K3AgNp2S6 (C2/m, monoclinic) was studied in r2SCAN+rVV10, where its electron effective mass m* equals 14.00 m_e.
AcNiRhO6 (P312) was studied in r2SCAN+U, where its electron effective mass m* equals 9.70 m_e.
Within r²SCAN, NaSr3OsO6 (R-3c) is found to have an electron effective mass m* of 5.20 m_e.
Within HSE, Sr7Ru4O19 (C2/m, monoclinic) is found to have an electron effective mass m* of 8.40 m_e.
YBiO2Se (P21/m, monoclinic) was studied in r²SCAN, where its electron effective mass m* equals 0.64 m_e.
Within r2SCAN+rVV10, C13H9BrOS (P21, monoclinic) is found to have an electron effective mass m* of 3.00 m_e.
ThS2Br2 (P-1) was studied in r2SCAN+rVV10, where its electron effective mass m* equals 17.00 m_e.
Within r2SCAN+rVV10, C7H14Cl2O3 (Pmn21, orthorhombic) is found to have an electron effective mass m* of 5.30 m_e.
Within r2SCAN+rVV10, FrGdSe4 (P4/nbm, tetragonal) is found to have an electron effective mass m* of 0.53 m_e.
In4I3Cl (Cmmm) was studied in r2SCAN+rVV10, where its electron effective mass m* equals 0.30 m_e.
Cs2CuVS4 (Fddd, orthorhombic) was studied in r2SCAN+rVV10, where its electron effective mass m* equals 3.00 m_e.
Within r2SCAN+U, LiWF6 (P-1, triclinic) is found to have an electron effective mass m* of 20.00 m_e.
La3NdO4Se3 (Amm2, orthorhombic) was studied in r²SCAN, where its electron effective mass m* equals 0.32 m_e.
Within r2SCAN+rVV10, C8H8O14P2Sn4 (P21/c, monoclinic) is found to have an electron effective mass m* of 38.00 m_e.
Cu2ZnGeTe3S (Cm, monoclinic) was studied in HSE06+SOC, where its electron effective mass m* equals 0.26 m_e.
CaYAl3O7 (P21, monoclinic) was studied in r²SCAN, where its electron effective mass m* equals 0.51 m_e.
Within r2SCAN+rVV10, benzene I (C6H6) is found to have an electron effective mass m* of 2.10 m_e.
Within r²SCAN, Na2SnH2F8 (C2/m) is found to have an electron effective mass m* of 0.73 m_e.
Within r2SCAN+rVV10, Mg2SnBr6 (P-31m, trigonal) is found to have an electron effective mass m* of 0.80 m_e.
strontium gallate (P21/c, monoclinic) was studied in r²SCAN, where its electron effective mass m* equals 0.38 m_e.
AgPdF4 (C2/c, monoclinic) was studied in r²SCAN, where its electron effective mass m* equals 4.30 m_e.
Within r2SCAN+rVV10, Ti(HAsO4)2·H2O (P21/c, monoclinic) is found to have an electron effective mass m* of 3.70 m_e.
SiSeS (Ima2) was studied in r2SCAN+rVV10, where its electron effective mass m* equals 0.88 m_e.
Ba2LaSbO6 (Pn-3, cubic) was studied in r²SCAN, where its electron effective mass m* equals 0.58 m_e.